Task: estimate the LAK on r2SCAN geometries result for an O atom (bonded to 2 In and 2 Zn; 2.61 Å from the defect) at an O vacancy with one H 2.9 Å away (charge -1; as H on metal; the missing O was bonded to 1 In and 3 Zn; the metals nearest to the vacant site are Zn at 1.5 Å, Zn at 1.6 Å, Zn at 1.9 Å, In at 2.7 Å and In at 2.9 Å) in amorphous InZnO_x (In/Zn = 1/2) (remark: such values missed their lab check; a learned potential made the glass; metals trap two of the electrons, and in HSE06 such forms are almost never as stable as charge +1).
Answer: quadrupole coupling C_Q of ¹⁷O 1.76 MHz